According to r2SCAN, Al1 Hf2 Zn2 in P4/mbm, no. 127 has an unscreened intraband plasma energy of 3.49 eV, a minimum unscreened plasma energy over polarizations of 3.26 eV, a first (lowest) plasmon energy of 15.91 eV, a LSPR quality factor −ε′/ε″ (λ = 633 nm) of 0.05, a percentage of solar radiation absorbed by an opaque slab of 44 % and a daylight transmittance of a 10 nm film of 23 %.
At the r²SCAN+rVV10 level, Ag1 K2 P1 in Cmcm, no. 63 shows an enthalpy of formation of -0.44 eV/atom.
At the r²SCAN+rVV10 level, Ba2ZnGeN in P21/m shows a ρλ along the worst axis of 268 ×10⁻¹⁶ Ω m² and a spin polarization of the current of 9 %.
At the r2SCAN level, Ag1 Cu2 Mg3 Y3 in P-62m, no. 189 shows a reflectance at a wavelength of 450 nm of 54 %, a reflectance at a wavelength of 550 nm of 68 %, a reflectance at a wavelength of 633 nm of 66 % and a reflectance at a wavelength of 650 nm of 66 %.